DFT results

vdW-DF-C09 gives Ba3SiSe [Imma] a formation energy of -1.0 eV atom⁻¹.
r2SCAN gives Ca2AlBiO6 [I4/m] a formation energy of -2.5 eV atom⁻¹.
PET-OMat-S (machine-learned potential) predicts that monoclinic NaLa2TlS4 [P2/m, #10] has a formation energy of -1.7 eV atom⁻¹.
PBEsol gives tetragonal Ta2VW3 [P4/mmm, #123] a formation energy of -0.1 eV atom⁻¹.
r2SCAN predicts that trigonal Pt3CuAl2 [P3m1, #156] has a formation energy of -0.5 eV atom⁻¹.
PBEsol+SOC predicts that orthorhombic Sc4BiSe3 [Pmmm, #47] (remark: doubtful: it includes the strain energy of another functional's geometry) has a formation energy of -1.4 eV atom⁻¹.
PBEsol gives tetragonal Fe3Pt2Co5 [P4/mmm, #123] a formation energy of 0.0 eV atom⁻¹.
PBEsol+D3 gives cubic Rb2MgCdF6 [Fm-3m, #225] a formation energy of -2.9 eV atom⁻¹.
WC gives orthorhombic Ti3Sb [Cmcm, #63] (remark: doubtful: it includes the strain energy of another functional's geometry) a formation energy of -0.4 eV atom⁻¹.
PBEsol gives orthorhombic Sc3Hf2TaPt6 [Cmmm, #65] a formation energy of -1.0 eV atom⁻¹.
r2SCAN gives Sc3Ag3CrSe8 [R-3m] a formation energy of -1.1 eV atom⁻¹.
r2SCAN-L gives Mo3S4Se2 [P3m1] (remark: doubtful: it includes the strain energy of another functional's geometry) a formation energy of -0.9 eV atom⁻¹.
r2SCAN gives orthorhombic Zr2NiSi3 [Fmmm, #69] a formation energy of -0.8 eV atom⁻¹.
TM gives tetragonal Sb2Al2NAs3 [P-4m2, #115] a formation energy of 0.2 eV atom⁻¹.
PET-OMat-S (machine-learned potential) gives tetragonal Ag2NiSnS4 [I-4, #82] a formation energy of -0.2 eV atom⁻¹.
MS1 gives tetragonal TiFe2Cd [P4/mmm, #123] (remark: doubtful) a formation energy of 0.0 eV atom⁻¹.